Computed values

r²SCAN gives ZrRuIrSi$_{2}$ (space group I-4m2, No. 119) (cell parameters taken from ZrRuCoSi$_{2}$) a c-axis resistivity–mean free path product of 8.589 10⁻¹⁶ Ω m². r²SCAN predicts that TaTiSi$_{2}$As$_{2}$ (space group P4mm, No. 99) has a c-axis resistivity–mean free path product of 56.27 10⁻¹⁶ Ω m². r²SCAN gives BaAl$_{2}$AuZn (space group I4mm, No. 107) a c-axis resistivity–mean free path product of 22.31 10⁻¹⁶ Ω m². r²SCAN gives CaZn$_{3}$Ga (space group I4mm, No. 107) a c-axis resistivity–mean free path product of 10.42 10⁻¹⁶ Ω m².